| Formula | System | Functional | Remark | Infrared intensity (per cell, field normal to the surface) [km/mol] |
|---|---|---|---|---|
| α-cristobalite SiO2(101) with 4.9 single silanols per nm² | band of the antisymmetric C-H stretch of CH2 bonded to C and O (the higher in wavenumber of 2 such; one mode per cell) at the reacting site after the step O-HfCl3* + glycol → O-HfCl2(OCH2CH2OH)* + HCl (earlier: HfCl4 binds at O-H and loses Cl as HCl), 1.6 nm² cell | rev-vdW-DF2 | not checked against measurements; the product may have lower forms | 0.1 |